Computed values

Calculations on the (0 1 0) orthorhombic strontium chromium manganese fluoride SrCrMn2F8 surface (Cmmm) (11.1 Å thick layer) with r2SCAN (remark: not the ground state) yield a conduction band minimum below the vacuum level of 2.67 eV.